Simulation summary

Calculations on ZrSi deposited on Si(001), with interfacial Hf with r2SCAN with HSE06 band edges (remark: this method failed its lab check) yield an electron barrier of 0.44 eV and a hole barrier of 0.67 eV.
Calculations on the HfIr3(100) [Pm-3m]/Co2Al9(001) [P2_1/c] interface with r2SCAN+rVV10 yield a work of separation of 6.65 J/m², a shortest distance across of 2.48 Å and a contact potential of 0.99 eV.
Calculations on the LuRh2(100) [Fd-3m]/GdTaO4(001) [P2/c] interface with r2SCAN+rVV10 yield a shortest distance across of 2.09 Å and an interface dipole of -0.60 eV.
Calculations on the NbPd3(112) [I4/mmm]/HfO2(210) [Pca2_1] interface with r2SCAN+rVV10 yield a shortest distance across of 1.94 Å and an interface dipole of 0.90 eV.
Calculations on a-Si0.8Ti0.2O1.22N0.52 on top of 4H-SiC with r²SCAN (remark: a learned potential made the glass) yield an insulator density of 2.506 g/cm³ and an insulator's optical permittivity of 2.994.
Calculations on a Zn3Cd/a-HfO2 gate stack with r²SCAN (remark: a learned potential made the glass; this method failed a lab check: effective work function on HfO₂) yield an effective work function of 3.777 eV.
With r2SCAN+rVV10, we obtain for the PdHg(101) [P4/mmm]/CaPdF6(01-12) [R-3] interface a shortest distance across of 2.19 Å and an interface dipole of -1.75 eV.
With r2SCAN+rVV10, we obtain for the AgCuS(010) [Cmcm]/CdS(110) [F-43m] interface a work of separation of 0.37 J/m², a shortest distance across of 2.14 Å and an interface dipole of 0.86 eV.
With r2SCAN+rVV10 with HSE06 band edges, we obtain for LaNbO4(110) [C2/c] on SiO2(01-11) [P3_221] a valence offset (film less substrate) of 1.11 eV and a conduction offset (film less substrate) of -1.49 eV.
With r2SCAN+rVV10 with HSE06 band edges, we obtain for SiO2(10-10) [P3_221] on SrSi6N8(010) [Imm2] a valence offset (film less substrate) of -2.18 eV and a conduction offset (film less substrate) of 1.24 eV.
Calculations on carbon replacing silicon at the interface of C54 TiSi2(311) on Si(111) (1.3×10¹⁴ per cm²) with HSE (remark: another sort of site lies lower; the contact is strongly strained; a lone dopant may differ; an idealized interface; the same calculation in r2SCAN failed its lab check) yield an energy relative to the main interface site (in place of Si, in the interior of Si) of 0.83 eV, an energy relative to the main interface site (in place of Si, in the third atomic layer of Si) of 0.30 eV, an energy relative to the main interface site (in place of Si, in the second atomic layer of Si) of 0.00 eV and an energy relative to the main interface site (in place of Si, in the interior of C54-TiSi2) of 2.37 eV.
Calculations on I4/mmm Bi2O2Se(101) on Pnma BaH2(100) with r2SCAN+rVV10 with HSE06 band edges yield a valence offset (film less substrate) of 0.57 eV.
Calculations on Mg-terminated cubic perovskite-type KMgF3(001) with a Ni(111) overlayer with r2SCAN+rVV10 with HSE06 band edges yield an electron barrier of 4.67 eV.
With r2SCAN+rVV10 with HSE06 band edges, we obtain for NiO(100) [Fm-3m] on GaSb(100) [F-43m] a valence offset (film less substrate) of -2.45 eV and a conduction offset (film less substrate) of 1.57 eV.
With r2SCAN+rVV10 with HSE06 band edges, we obtain for a film of MgAg(100) [Pm-3m] on AlGaN2(010) [Pmc2_1] [wurtzite (10-10)] (remark: this method failed a lab check: a barrier's change between two metals on one substrate) an electron barrier of 1.77 eV and a hole barrier of 2.62 eV.
Calculations on Pbcn Mo2C(101) on P3121 BaZnO2(10-10) with r2SCAN+rVV10 yield a shortest distance across of 1.85 Å and an interface dipole of 0.34 eV.
With r2SCAN+rVV10, we obtain for the Cr2AlC(0001) [P6_3/mmc]/KF(100) [Fm-3m] interface a shortest distance across of 1.76 Å and an interface dipole of 1.98 eV.
With r2SCAN+rVV10, we obtain for the Sb2Te(0001) [P-3m1]/ScB2(0001) [P6/mmm] interface a work of separation of 1.72 J/m², a shortest distance across of 2.77 Å and a contact potential of 0.22 eV.
Calculations on HfPt3 deposited on Si(111) with r2SCAN with HSE06 band edges (remark: this method failed its lab check) yield an electron barrier of 0.42 eV and a hole barrier of 0.70 eV.
With HSE, we obtain for Ga in place of Si at the interface of Al(001) on Si(001) (1.69×10¹⁴ per cm²) (remark: another sort of site lies lower; an idealized interface; the same calculation in r2SCAN failed its lab check) an electron barrier of 0.90 eV and a hole barrier of 0.25 eV.
Calculations on a largely disordered Sr/a-HfO2 gate stack, with 2 interfacial O atoms per nm² with r²SCAN (remark: a learned potential made the glass) yield a work function of the parted electrode of 2.877 eV and a unrelaxed work of separation of 3.194 J/m².
Calculations on the MgB7(001) [Imma]/Ba2CaWO6(101) [I4/m] interface with r2SCAN+rVV10 yield a work of separation of 1.76 J/m², a shortest distance across of 1.41 Å and an interface dipole of 3.33 eV.
Calculations on the BaSn0.75Ti0.25O3–KTaO3 heterointerface on BaSn0.75Ti0.25O3(001) with a dielectric-dependent hybrid+SOC yield a hole barrier from the first layer into the second of -0.461 eV, a calculated first layer's gap of 4.315 eV and a calculated second layer's gap of 3.549 eV.
With r2SCAN with HSE06 band edges, we obtain for ErGa2 deposited on β-Ga2O3(100) (remark: this method failed its lab check; 4f levels left out) an electron barrier of 0.05 eV and a hole barrier of 4.13 eV.